Computed values

| compound | space group | theory | result |
|---|---|---|---|
| K3SrSi8 | P6/mmm | DFT (r2SCAN) | volume 24.2 Å3/atom |
| Mg5Sc2O8 | I4/mmm | DFT (r2SCAN) | density 3.65 g/cm3; energy relative to competing phases 132 meV atom⁻¹; cohesive energy (E$_{coh}$) 5.76 eV atom⁻¹ |
| Li6SnGeSb6Te14 | R3 | DFT (r2SCAN) | bulk modulus K 26 GPa |
| Ba2Ti2NF9 | P2/c | r²SCANh | theoretical E$_g$^dir 4.47 eV; density 4.65 g/cm3 |